An In atom (bonded to 5 O; 3.94 Å from the defect) at interstitial H (charge +1; as a hydroxyl; nearest metals Zn at 2.4 Å, Ga at 2.5 Å, Ga at 2.6 Å, In at 2.8 Å and In at 3.0 Å) in low-density amorphous InGaZnO₄ (4.75 g/cm³) was studied in LAK on r2SCAN geometries (remark: such values missed their lab check, which had only other elements; a learned potential made the glass; includes a lasting rearrangement of the glass), where its quadrupole coupling C_Q of ¹¹⁵In equals -143 MHz.